the gas-phase dissociative electron attachment e⁻ + C2H5I → CH3CHI + H⁻ (parent molecule: iodoethane) was studied in B2GP-PLYP-D3(BJ)//ωB97X-D3(BJ) (remark: not checked against measurements), where its thermochemical threshold energy at 0 K equals 3.59 eV. the gas-phase dissociative electron attachment e⁻ + Se(iPr)Cl → Se(iPr)⁻ + Cl was studied in B2GP-PLYP-D3(BJ)//ωB97X-D3(BJ) (remark: not checked against measurements), where its thermochemical threshold energy at 0 K equals 0.83 eV. Within B2GP-PLYP-D3(BJ)//ωB97X-D3(BJ), the gas-phase ion-pair formation e⁻ + SiMe3(StBu) → SiMe3⁺ + StBu⁻ + e⁻ (remark: not checked against measurements) is found to have a thermochemical threshold energy at 0 K of 8.00 eV. the gas-phase dissociative ionization e⁻ + MoO2(NEt2) → MoO2 + NEt2⁺ (rearranged) + 2 e⁻ was studied in B2GP-PLYP-D3(BJ)//ωB97X-D3(BJ) (remark: not checked against measurements), where its thermochemical threshold energy at 0 K equals 9.10 eV. Within CCSD(T)//ωB97X-D3(BJ), the gas-phase dissociative ionization e⁻ + GaMe(NCO) → Ga(NCO) + CH3⁺ + 2 e⁻ (remark: not checked against measurements) is found to have a thermochemical threshold energy at 0 K of 10.70 eV. Within ωB97M-V//ωB97X-D3(BJ), the gas-phase ion-pair formation e⁻ + Y(MeCp)2 → Y(MeCp)⁺ + MeCp⁻ + e⁻ (remark: not checked against measurements) is found to have a thermochemical threshold energy at 0 K of 7.91 eV. Within ωB97M-V//ωB97X-D3(BJ), the gas-phase dissociative ionization e⁻ + AuMe(N2) → Au(N2)⁺ (rearranged) + CH3 + 2 e⁻ (remark: not checked against measurements) is found to have a thermochemical threshold energy at 0 K of 11.01 eV. Within B2GP-PLYP-D3(BJ)//ωB97X-D3(BJ), the gas-phase dissociative ionization e⁻ + AlMe2(NMe2) → AlMe(NMe2) + CH3⁺ + 2 e⁻ (remark: not checked against measurements) is found to have a thermochemical threshold energy at 0 K of 13.27 eV.